Simulation summary

RPBE ΔSCF on r2SCAN+rVV10 geometries predicts that an N atom (bonded to C and Mo) of intact adsorbed Mo(NtBu)2(NMe2)2 on bare (111)-oriented copper surface (coverage 0.67 per nm²) (remark: not checked against measurements; a charge-transfer final state, so the main line may lie higher) has a core-level N 1s binding-energy shift (relative to N bonded to C and Mo in gaseous Mo(NtBu)2(NMe2)2, after adding the adsorbate-free surface's work function) of -0.13 eV.

r²SCAN predicts that an O atom (neighbours Ga at 1.80 Å (which has 3 O), Ga at 1.93 Å (4 O), Ga at 1.99 Å (5 O); 2.01 Å from the defect) at an O vacancy holding one H (charge +1; as H on metal; the missing O was bonded to 3 Ga and 1 Zn; nearest metals Ga at 1.7 Å, Ga at 2.1 Å, Ga at 2.3 Å, Zn at 2.8 Å and Ga at 3.5 Å) in amorphous Ga-Zn oxide (Ga:Zn = 5:1) (remark: such values missed their lab check; a learned potential made the glass) has a quadrupole coupling C_Q of ¹⁷O of 5.41 MHz and a field-gradient asymmetry η of 0.42.

GGA-PBEsol predicts that the band of the skeletal bend at Mo bonded to Cl and three O (mixed with the skeletal bend at In bonded to six O; In-O stretch of O bonded to In and Mo; 2 modes per cell) at the reacting site after the step O-H* + MoO2Cl2 → O-MoO2Cl* + HCl on hydroxylated (111) facet of bixbyite-structured In₂O₃ with 3.4 bridged OH groups/nm² (1.8 nm² cell) (remark: not checked against measurements; noisy force constants; the product may have lower forms) has an infrared intensity (per cell, field normal to the surface) of 3.1 km/mol.

GGA-PBEsol gives a random distribution of Ta on the Al sublattice of nickel monoaluminide (NiAl) in Pm3̄m, #221 (11.8 per 100 lattice sites, or 24% of the Al sites, begun with parallel moments) a typical distance from Ta to the nearest Ta of 2.92 Å, a typical distance from Ta to the nearest Al of 2.88 Å, a typical distance from Ta to the nearest Ni of 2.51 Å, a typical distance from Al to the nearest Al of 2.84 Å, a typical distance from Al to the nearest Ni of 2.47 Å and a typical distance from Ni to the nearest Ni of 2.81 Å.

LC-ωPBE-D3(BJ)/SMD//B3LYP-D4 gives the aqueous cleavage of the Si-Si bond of Si(SiH3)2F-SiH3 (a cluster model of silicon) by NH2O⁻ (3 further explicit waters, etchant at 1 mol/L, associative path) (remark: this method missed its lab check) a Gibbs energy of the first intermediate relative to the separated reactants (adduct, 25 °C) of -18.7 kJ/mol, a Gibbs energy of the second transition state relative to the separated reactants (Si-O forms, 25 °C) of 11.7 kJ/mol, a Gibbs energy of the second intermediate relative to the separated reactants (adduct, 25 °C) of 7.1 kJ/mol, a Gibbs energy of the third transition state relative to the separated reactants (Si-Si breaks, 25 °C) of 44.2 kJ/mol, a Gibbs energy of the third intermediate relative to the separated reactants (with the bond broken and a new group on the center, 25 °C) of 9.5 kJ/mol and a Gibbs energy of the fourth transition state relative to the separated reactants (H transfer, 25 °C) of 8.3 kJ/mol.

PBE0-D3(BJ)//ωB97X-D3(BJ) predicts that a gas-phase ligand-exchange intermediate (reactants PtH₃F₃ + SiH₄, products PtH₄F₂ + SiH₃F) (triplet, whose only reacting bonds are the old Pt-F and the new Si-F) (remark: not checked against measurements; a species has a lower, rearranged form; strong spin-orbit coupling is left out) has an enthalpy at 298 K relative to the separated reactants of -173.2 kJ/mol.

r2SCAN+rVV10 predicts that the band of the Si-O stretch of OH bonded to Hf and Si (one mode per cell) at the reacting site after the step Hf-O-H* + AlMe3 → Hf-O-AlMe2* + CH4 (earlier: HfCl4 binds at O-H and loses Cl as HCl, then H2O replaces the grafted group's Cl with OH, releasing HCl (three times)) on Q³ α-cristobalite SiO₂(101) surface (4.9 SiOH nm⁻²) (1.6 nm² cell) (remark: such values missed their lab check in r2SCAN+rVV10; the product may have lower forms) has a harmonic wavenumber of 812 cm-1.

HSE06 on r2SCAN geometries gives Zn2SnO4 (P4122) with W on 12.5% of the Sn sites (1.5×10²¹ cm⁻³) (periodic array of neutral dopants, at the undoped r2SCAN lattice, no spin-orbit coupling) (remark: not checked against measurements) a band velocity relative to the undoped band's (corrected for the array's band folding, conduction band, at the level that one electron per dopant would reach) of 0.94, a spectral weight kept by the unfolded band (conduction band, at the level that one electron per dopant would reach) of 90 %, a share of the band on W (conduction band, at the level that one electron per dopant would reach) of 3.6 % and a share of the band on the replaced atom before doping (conduction band, at the level that one electron per dopant would reach) of 3.0 %.

ωB97M-V//ωB97X-D3(BJ) predicts that SiF₂I₂ + HI → SiFI₃ + HF (gas-phase protonolysis) has a reaction enthalpy at 298 K of 71.5 kJ/mol, a Gibbs energy of reaction at 100 °C and 1 bar of 75.1 kJ/mol, a Gibbs energy of reaction at 200 °C and 1 bar of 76.4 kJ/mol, a Gibbs energy of reaction at 300 °C and 1 bar of 77.7 kJ/mol and a Gibbs energy of reaction at 400 °C and 1 bar of 79.0 kJ/mol.

ωB97M-V//ωB97X-D3(BJ) predicts that the gas-phase ligand exchange Ir(hfac)(CO)2 + SiH2Cl2 → IrCl(CO)2 + SiH2ClOC(CF3)(CHC(CF3)(O)) (hfac: hexafluoroacetylacetonate) has a Eckart tunneling factor at the highest transition state (100 °C) of 1, a Eckart tunneling factor at the highest transition state (200 °C) of 1, a Eckart tunneling factor at the highest transition state (300 °C) of 1 and a Eckart tunneling factor at the highest transition state (400 °C) of 1.

r2SCAN+rVV10 predicts that the reaction SiH3(NiPr2) → SiH3* + NiPr2* (dissociative adsorption) on pristine InP(110) surface (1.47 nm² cell) has a Si-P distance at the transition state (a bond that the reaction forms) of 2.53 Å, a N-In distance at the transition state (a bond that the reaction forms) of 2.34 Å, a Si-N distance at the transition state (a bond that the reaction breaks) of 2.05 Å and a lower bound on the transition state's imaginary frequency of 189 cm-1.

DD-RSH-CAM predicts that a Be dopant on a Cd site (Be_Cd) in CdMg₃Te₄ in P4̄3m, #215 (an ordered alloy) has a distance from the Be atom to its nearest neighbour, Te (charge +2) of 2.40 Å and a displacement of the Be atom from the lattice site (charge +2) of 0.36 Å.

DD-r2SCAN predicts that the H-Ta pair (Hᵢ–Ta_Hf) in hafnium zirconate (HfZrO₄) in Pc, #7 (net spin 0 μB at charge 0 and 1 μB at charge -1, in a metastable form at charge -1) has a mass-weighted displacement ΔQ between the charge states (0/-1) of 1.51 amu^½ Å and a largest displacement of an atom between the charge states (0/-1) of 0.11 Å.

HSE06//r2SCAN+rVV10 predicts that the (1̄11) surface of monoclinic ZrO₂, bare at first, then loaded with 3.0 HF per nm² (1.33 nm² cell) (remark: a rebuilt layer, which a real surface needn't reach) has a shift of the vacuum level from the unmodified surface (against the potential deep in the slab) of -0.22 eV.

r²SCAN predicts that Pd segregant at the Al-terminated Rh(111)/α-Al₂O₃(0001) coincidence interface (substituting on the most compressed Rh site, one solute atom per 0.75 nm², matched at 3:1 surface cells, rotated by 30°, Al2O3 strained by -2.2% and -2.2%) (remark: not checked against measurements; an idealized interface, with no sites tried inside the Al2O3; the cell's two interfaces act on each other across the thin layer; the host has moments that may be an artifact) has a segregation energy from a substitutional site in bulk Rh (negative if bound) of -0.19 eV.

RPBE on r2SCAN+rVV10 geometries gives a shorted capacitor of polar (Pca21) ZrO2 (001) between Mo(110) electrodes (8 cation planes thick, bcc Mo strained to fit the film, abrupt single-domain model, polarization counted from cubic fluorite, with 1 O added for each outermost cation at its top interface) (remark: not checked against measurements; an energy is sensitive to the k-mesh) an energy difference between the polarities (polarized up minus down) of -0.22 J/m².

r2SCAN+rVV10 predicts that moly disulfide (MoS₂) in P6₃/mmc, #194 (2H polytype, in shear on (10-10) along [-12-10], other stresses relaxed) (remark: past the first instability in r2SCAN+rVV10) has a volume change (at 17.5% shear strain) of 1.0 %, a volume change (at 21% shear strain) of 1.1 % and a volume change (at 24.5% shear strain) of 0.6 %.

HSE06 on r2SCAN geometries predicts that a PKA on the Sb sublattice of gallium(III) antimonide (GaSb) in F4̄3m, #216 (bonded to 4 Ga, 144-atom cell at 0 K, kicked about 3° off [110], 33° from pointing at a bonded neighbour, on a line that passes 0.2 Å from the Sb atom 4.3 Å ahead, one trajectory after a recoil of 15.7 eV) (remark: not checked against measurements) has an energy stored in the relaxed damage of 4.35 eV.

RPBE predicts that a cluster of 6 Ti atoms on the bare RuAl(110) surface (lowest form found, unreacted with the surface) (remark: the same calculation in r2SCAN+rVV10 missed its lab check) has a binding energy per atom against isolated adatoms (positive if bound) of -0.27 eV, an energy to detach one atom as an isolated adatom of -0.38 eV, an energy per atom relative to the bulk metal of -0.28 eV, a binding energy per atom against free atoms (positive if bound) of 5.10 eV, an energy to split into adsorbed clusters of 4 and 2 atoms of -0.25 eV and an energy to split into adsorbed clusters of 3 and 3 atoms of -0.26 eV.

rev-vdW-DF2 gives the reaction CoCl2* → CoCl* + Cl* on Al/Co-terminated CoAl(110) precovered with 14.3 Al per nm² (0.91 nm² cell) a Co-Cl distance in the transition state (breaking bond) of 4.51 Å, a magnitude of the transition state's imaginary frequency (rigid slab) of 15 cm-1, a net Bader charge on the adsorbate in the transition state of -3.47 e and a zero-point correction to the forward barrier of -0.01 eV.

r2SCAN on HSE06 geometries gives vanadium (V, which isn't a vacancy) on Si's site in 3C-SiC in F-43m (3C polytype, charge 0, spin 1/2, about D2d symmetry, nucleus: C with 4 Si at 1.88 to 1.89 Å, 4.75 Å from the atom with the most spin, mean of 4 alike) a net spin on the atom (in its Voronoi cell) of -0.003 electrons.

harmonic transition-state theory on optB88-vdW//rev-vdW-DF2 gives the reaction Pt(CH3)3(Cp)* → Pt(CH2)(CH3)2(Cp)* + H* on Si-terminated PtSi(011) (axes b < a < c) precovered with 17.7 Pt per nm² (1.58 nm² cell) (remark: the same calculation in rev-vdW-DF2 missed its lab check on clean surfaces' barriers; the barrier may be far too high, as the path may not begin at the reactant's lowest pose; may be too fast, as any rise to the separated fragments isn't counted) a log10 of the reaction probability per collision from the gas (300 °C) of 0.0.

r2SCAN ΔSCF on r2SCAN+rVV10 geometries predicts that a surface Ga atom (bonded to 3 As, and to N of the adsorbate; 0.1 Å below the adsorbate-free surface's top heavy atom; one of 2 alike) beside the adsorbed product of the step Ti(NMe2)4 → Ti(NMe2)3* + NMe2* on pristine GaAs(110) (coverage 0.74 per nm²) (remark: its lab check passed, but had no case like this; the product may have lower forms) has a core-level Ga 2p3/2 binding-energy shift (relative to the substrate's own line) of -0.22 eV, an initial-state part of the Ga 2p3/2 shift (relative to the substrate's own line) of -0.54 eV and a final-state (screening) part of the Ga 2p3/2 shift (relative to the substrate's own line) of 0.32 eV.

GGA-PBEsol predicts that Al substituting for Mo at the coincidence interface of tetragonal MoSi2(110) with bcc Ta(110) (one solute atom per 1.06 nm², matched at 3:7 surface cells, rotated by 24.7°, Ta strained by 1.4% and -3.1%) (remark: the same calculation in r2SCAN missed its lab check; an idealized interface, with no sites tried inside the Ta; the conductor would break within itself first) has a Rice-Wang change in the work of separation per solute atom (negative if embrittling) (solute on the Ta fracture surface) of -0.30 eV.